First-principles data

Mo6Ni3IrN2 in P2_1, No. 4 / r²SCAN / Bader partial charge averaged over Mo sites: 0.87 e / Bader partial charge averaged over Ni sites: -0.35 e / Bader partial charge averaged over Ir sites: -1.14 e / Bader partial charge averaged over N sites: -1.52 e
Mg4PtSn3 in P4/mmm, No. 123 / r²SCAN / Bader partial charge averaged over Mg sites: 1.52 e / Bader partial charge averaged over Pt sites: -2.20 e / Bader partial charge averaged over Sn sites: -1.29 e
CuNiF6 in R-3, No. 148 / r²SCAN+U / Bader partial charge averaged over Cu sites: 1.80 e / Bader partial charge averaged over Ni sites: 1.93 e / Bader partial charge averaged over F sites: -0.62 e
Mg2Al2Se5 in P-3m1, No. 164 / r²SCAN+rVV10 / Bader partial charge averaged over Mg sites: 1.68 e / Bader partial charge averaged over Al sites: 2.21 e / Bader partial charge averaged over Se sites: -1.56 e
NbCoB in P-62m / r²SCAN / Bader partial charge averaged over Nb sites: 1.37 e / Bader partial charge averaged over Co sites: -0.23 e / Bader partial charge averaged over B sites: -1.14 e
Sc2Ru3Sn in P-3m1, No. 164 / r²SCAN / Bader partial charge averaged over Sc sites: 1.52 e / Bader partial charge averaged over Ru sites: -1.11 e / Bader partial charge averaged over Sn sites: 0.28 e
BiInO3 in C2/c / r²SCAN / Bader partial charge averaged over Bi sites: 1.87 e / Bader partial charge averaged over In sites: 1.97 e / Bader partial charge averaged over O sites: -1.28 e
Cs2NaTlF6 in Fm-3m / r²SCAN / Bader partial charge averaged over Cs sites: 0.92 e / Bader partial charge averaged over Na sites: 0.91 e / Bader partial charge averaged over Tl sites: 1.89 e / Bader partial charge averaged over F sites: -0.77 e
YCmV2O8 in I-4m2, No. 119 / r²SCAN / Bader partial charge averaged over Y sites: 2.32 e / Bader partial charge averaged over Cm sites: 2.23 e / Bader partial charge averaged over V sites: 2.26 e / Bader partial charge averaged over O sites: -1.13 e
C18H20N8NiO2 in P-1, No. 2 / r²SCAN+rVV10 / Bader partial charge averaged over Ni sites: 0.80 e / Bader partial charge averaged over C sites: 0.46 e / Bader partial charge averaged over O sites: -1.18 e / Bader partial charge averaged over N sites: -1.40 e / Bader partial charge averaged over H sites: 0.22 e
KPbCuBr5 in C2/c, No. 15 / r²SCAN+U+rVV10 / Bader partial charge averaged over K sites: 0.87 e / Bader partial charge averaged over Pb sites: 1.21 e / Bader partial charge averaged over Cu sites: 0.79 e / Bader partial charge averaged over Br sites: -0.57 e
ordered MoTe1.5Se0.5 in P3m1, No. 156 / r²SCAN+rVV10 / Bader partial charge averaged over Mo sites: 0.77 e / Bader partial charge averaged over Te sites: -0.32 e / Bader partial charge averaged over Se sites: -0.59 e
CaHf8S16 in P-3m1, No. 164 / r²SCAN+rVV10 / Bader partial charge averaged over Ca sites: 1.54 e / Bader partial charge averaged over Hf sites: 2.17 e / Bader partial charge averaged over S sites: -1.18 e
K2Na2P2S6 in C2/m, No. 12 / r²SCAN+rVV10 / Bader partial charge averaged over K sites: 0.83 e / Bader partial charge averaged over Na sites: 0.86 e / Bader partial charge averaged over P sites: 1.36 e / Bader partial charge averaged over S sites: -1.02 e
TiNbFe2 in P4/mmm, No. 123 / r²SCAN / Bader partial charge averaged over Ti sites: 1.25 e / Bader partial charge averaged over Nb sites: 0.73 e / Bader partial charge averaged over Fe sites: -0.99 e
PdAg2F in P-6m2 / r²SCAN / Bader partial charge averaged over Pd sites: -0.08 e / Bader partial charge averaged over Ag sites: 0.40 e / Bader partial charge averaged over F sites: -0.73 e